Ba12Au6Zn (Im-3)
functional: r2SCAN meta-GGA
states at Fermi level with spin-orbit coupling: 0.92 per eV per atom

La5Ru2Au (I4/mcm)
functional: r2SCAN meta-GGA
states at Fermi level with spin-orbit coupling: 0.69 per eV per atom